Computed values

wurtzite AlN, Hf substitutional on Al complexed with an O substitutional on N, charge -1, spin 1/2, about Cs symmetry, nucleus: N with 3 Al at 1.86 to 1.89 Å and 1 Hf at 2.09 Å, 2.09 Å from the atom with the most spin, mean of 2 alike by DD-PBE0 on HSE06 geometries -> isotropic ¹⁴N hfcc 0.74 MHz, axial part b of the ¹⁴N hyperfine interaction (A∥ = a_iso + 2b) 1.34 MHz, ¹⁴N quadrupole coupling constant e²qQ/h -0.83 MHz, net spin within the atom's Voronoi cell 0.042 electrons
wurtzite GaN, Ca substitutional on Ga complexed with an In substitutional on Ga, charge +1, spin 1, about Cs symmetry, nucleus: N with 4 Ga at 1.93 to 1.95 Å, 2.89 Å from the atom with the most spin, mean of 2 alike by DD-PBE0 on HSE06 geometries -> isotropic ¹⁴N hfcc 1.64 MHz, axial part b of the ¹⁴N hyperfine interaction (A∥ = a_iso + 2b) 2.01 MHz, ¹⁴N quadrupole coupling constant e²qQ/h 0.37 MHz, net spin within the atom's Voronoi cell 0.072 electrons
c-BN, vanadium substitutional on B, charge -1, spin 3/2, about C3v symmetry, nucleus: N with 3 B at 1.50 to 1.51 Å and 1 V at 1.86 Å, 1.86 Å from the atom with the most spin, mean of 3 alike by r2SCAN on HSE06 geometries (remark: in a test radical the isotropic part was over 25% off the all-electron value) -> isotropic ¹⁴N hfcc -2.16 MHz, axial part b of the ¹⁴N hyperfine interaction (A∥ = a_iso + 2b) -0.27 MHz